Computed values

Crystal	System	Method	Wiberg bond order from Mo to the ligand's O on N	Mo–oxo bond order (Wiberg)	Mo–OH Wiberg bond index (min)	Maximum molybdenum–hydroxide bond order (Wiberg)
aqueous-phase [MoO(NH₂OH)(OH)₃]	distorted square pyramidal, doublet, ligand bound by 1 O on N, protonated at amine N; ligand, in any protonation state: hydroxylamine	ωB97M-V/SMD//B3LYP-D4 with no outer waters	0.50	1.76	0.65	0.70